At the PBEsol on r2SCAN geometries level, an O vacancy (1.2 Å outside the electrode's outer plane; nearest its centre are Mo at 1.8 Å, Mo at 2.0 Å and Al at 2.2 Å) in a stack of Mo(110)/a-Al₂O₃/Mo(110) (+6.2 O/nm²) (remark: atoms' shifts narrowly missed their lab check; one small model of the interface; the stack has a lower, rebuilt form) shows a defect-induced initial-state Mo 3d binding-energy shift for one atom 3.4 Å from the defect center (lower-valued of 2 site types at that distance) of 0.00 eV, an initial-state Mo 3d core-electron binding energy shift (ΔCEBE) induced by the defect on one atom lying 3.4 Å from its centre, the higher in value of 2 classes at that radius of 0.08 eV, an initial-state Mo 3d XPS shift produced by the defect at a single atomic site 3.6 Å from its center of -0.02 eV and a defect-induced O 1s BE shift without final-state effects (mean of 2 atoms 3.7 Å from the defect center) of -0.07 eV.